DFT results

When ScTi2AlO6 (R3, no. 146) is calculated with SevenNet-l3i5 (machine-learned potential) (remark: without LO-TO splitting), the highest optical phonon frequency at Γ is 595 cm^-1.
We ran DFT (LDA) on SrIn2O4 (C2/m, no. 12) and found that its calculated bandgap energy is 0.72 eV. When SrIn2O4 (tunnel structure, Pnma) is measured, the band gap is 3.6 eV.